First-principles data

C6H8N10O10 [P-1, no. 2] | r2SCAN+rVV10 | per-atom electron population of the occupied N(2p) states 2.9 | N 2p-band center vs. VBM (occupied states) -5.88 eV